First-principles data

Calculations on gaseous SiH2(OSiH3) (name: dihydrido(siloxo)silicon) with ωB97X-D3(BJ) yield a central atom–ligand distance d(Si–H) of 1.493 angstrom, a central atom–ligand distance d(Si–O) of 1.642 angstrom, a H-Si-H angle (at the central atom) of 110 degrees, a smallest H-Si-O angle (at the central atom) of 108 degrees and a largest H-Si-O angle (at the central atom) of 110 degrees.